Within PBE0-D3(BJ)//ωB97X-D3(BJ), the encounter complex of PtCl2(CO) and HBr en route to the oxidative-addition product PtHBrCl2(CO) in the gas phase (singlet) (remark: not checked against measurements) is found to have a H(298 K) − ΣH(free reactants, 298 K) of -88.3 kJ/mol. Within PBE0-D3(BJ)//ωB97X-D3(BJ), the product complex of the gas-phase ligand exchange Ni(tmeda)Cl2 + Al(C2H5)3 → Ni(tmeda)(C2H5)Cl + Al(C2H5)2Cl (triplet; tmeda: tetramethylethylenediamine) (remark: not checked against measurements) is found to have a H(298 K) − ΣH(free reactants, 298 K) of -111.5 kJ/mol. the post-reaction complex of the ligand exchange BBr<sub>2</sub>CH<sub>2</sub>CH<sub>3</sub> + Zn(C<sub>2</sub>H<sub>5</sub>)<sub>2</sub> → BBr(CH<sub>2</sub>CH<sub>3</sub>)<sub>2</sub> + Zn(C<sub>2</sub>H<sub>5</sub>)Br in the gas phase (S = 0) was studied in ωB97M-V//ωB97X-D3(BJ) (remark: not checked against measurements), where its H(298 K) − ΣH(free reactants, 298 K) equals -158.9 kJ/mol. Within r2SCAN-D4//ωB97X-D3(BJ), the reactant complex of the gas-phase protolysis Hf(NH2)F3 + NH3 → Hf(NH2)2F2 + HF (singlet) (remark: not checked against measurements) is found to have a H(298 K) − ΣH(free reactants, 298 K) of -88.6 kJ/mol. an intermediate of the gas-phase ligand exchange Zr(N(CH3)2)4 + AlCl3 → Zr(N(CH3)2)3Cl + Al(N(CH3)2)Cl2 (spin singlet, new bonds made and old ones not yet broken, off-path) was studied in ωB97M-V//ωB97X-D3(BJ) (remark: not checked against measurements), where its H(298 K) − ΣH(free reactants, 298 K) equals -218.1 kJ/mol. the reactant complex of the gas-phase reaction CoCp(CO) + Si(OOH)(OSiH3)3 → CoH(OOSi(OSiH3)3)Cp(CO) (triplet; second reactant: a molecular model of a hydroperoxide; surface modeled: silica) was studied in PBE0-D3(BJ)//ωB97X-D3(BJ) (remark: not checked against measurements), where its H(298 K) − ΣH(free reactants, 298 K) equals -44.7 kJ/mol. Within PW6B95-D3(BJ)//ωB97X-D3(BJ), the reactant complex of the gas-phase ligand exchange TiHF3 + AlH3 → TiH2F2 + AlH2F (singlet) (remark: not checked against measurements) is found to have a H(298 K) − ΣH(free reactants, 298 K) of -96.6 kJ/mol. the reactant complex of the gas-phase abstraction MoH2Cp2 + F → MoHCp2 + HF (doublet) was studied in PW6B95-D3(BJ)//ωB97X-D3(BJ) (remark: not checked against measurements), where its H(298 K) − ΣH(free reactants, 298 K) equals -236.8 kJ/mol. Within ωB97M-V//ωB97X-D3(BJ), the reactant complex of the gas-phase reaction Hf(CH3O)(MeCp)2(CH3) + cyclo[OSiH2OSiH2OSiH2] → Hf(OSiH2OSiH2OSiH2OCH3)(MeCp)2(CH3) (singlet; second reactant: a molecular model of a siloxane ring of three Si; surface modeled: silica) (remark: not checked against measurements) is found to have a H(298 K) − ΣH(free reactants, 298 K) of -28.8 kJ/mol. Within PW6B95-D3(BJ)//ωB97X-D3(BJ), the reactant complex of the gas-phase ligand exchange SnHCl + AlH3 → SnH2 + AlH2Cl (singlet) (remark: not checked against measurements) is found to have a H(298 K) − ΣH(free reactants, 298 K) of -138.1 kJ/mol. Within PBE0-D3(BJ)//ωB97X-D3(BJ), the entrance-channel complex of the gas-phase Si(OCH<sub>3</sub>)<sub>4</sub> + O → Si(OCH<sub>2</sub>)(OCH<sub>3</sub>)<sub>3</sub> + OH abstraction (triplet electronic state) (remark: not checked against measurements) is found to have a H(298 K) − ΣH(free reactants, 298 K) of -7.6 kJ/mol. Within r2SCAN-D4//ωB97X-D3(BJ), the reactant complex of the gas-phase protolysis Pt(CH3)Cp(OH)2 + H2O → PtCp(OH)3 + CH4 (S = 0) (remark: not checked against measurements) is found to have a H(298 K) − ΣH(free reactants, 298 K) of -46.0 kJ/mol.